Formula, Case, Method, Remark, Result
elementary step AlHF2* + * → AlHF* + F* on Ru(0001), -, optB88-vdW//rev-vdW-DF2, this method puts whole depositions too far uphill, reaction energy (each species adsorbed separately) 0.90 eV
reaction of adsorbed cyclo[CCHCH(O)CHCHCH] with adsorbed O to adsorbed cyclo[CCCH(O)CHCHCH] and OH on Mo(321), -, r²SCAN+rVV10//rev-vdW-DF2, not checked against measurements, reaction energy (each species adsorbed separately) -0.14 eV
a-SiO2 (4.1 OH/nm²), "reaction Ru(C6H6)(chd) → Ru(C6H6)* + chd (Ru(C6H6)(chd) = (benzene)(1,3-cyclohexadiene)ruthenium) at a full inhibitor layer of bis(dimethylamino)dimethylsilane (bound by SiMe2(NMe2)2 + H* → SiC4H12N* + C2H7N; 2.1 per nm²), 1.45 nm² supercell", ωB97M-V//r²SCAN+rVV10, not checked against measurements; includes a rearrangement of the surface; one patch of a glass that a learned potential made; the slab has a lower form, reaction energy (from the separated reactants to the separated products) 3.31 eV
"Si(100)-(2×1), with one H on each dimer atom", "reaction Si-H* + TiBr4 → Si-Br* + TiHBr3, 1.18 nm² cell", rev-vdW-DF2//r²SCAN+rVV10, not checked against measurements, reaction energy (from the separated reactants to the adsorbed products) 0.56 eV; reaction energy (from the separated reactants to the separated products) 0.96 eV; desorption energy of the gaseous product 0.40 eV
dissociation step *Zn(C2H5)F → *ZnF + *C2H5 on the (111) facet of Ir, -, RPBE//rev-vdW-DF2, this method puts whole depositions too far uphill, reaction energy (each species adsorbed separately) -0.71 eV
a-HfO2 (6.7 OH/nm²), "reaction PhCOOH → C7H5O2* + H* (by O-H scission; PhCOOH = benzoic acid), 1.19 nm² supercell", HSE06-D3(BJ)//r²SCAN+rVV10, not checked against measurements; one patch of a glass that a learned potential made; other bonds change too, reaction energy (from the separated reactants to the adsorbed products) -1.62 eV
the reaction CuO(cod)* → Cu(cod)* + O* on Cu(111), "cod: 1,5-cyclooctadiene", optB88-vdW//rev-vdW-DF2, this method puts whole depositions too far uphill, reaction energy (each species adsorbed separately) 0.15 eV